Ta2CSb (P63/mmc)
functional: SevenNet-0 (machine-learned potential)
elastic constant C44: 32.80 GPa
Poisson's ratio (Hill average): 0.381
longitudinal speed of sound in a polycrystal: 4.087 km/s
transverse speed of sound in a polycrystal: 1.792 km/s
elastic Debye temperature: 239.2 K

α-cristobalite SiO2 (P41212), +1% biaxial strain in the (001) plane
functional: r2SCAN meta-GGA
lowest optical phonon at the zone centre (negative if imaginary): 52.76 cm⁻¹

Y4AlGa3O12 (P-1)
functional: DFT (PBEsol)
bulk modulus: 196 GPa

RbPbTlBr6 (P312)
functional: r2SCAN meta-GGA
formation energy: -1.19 eV per atom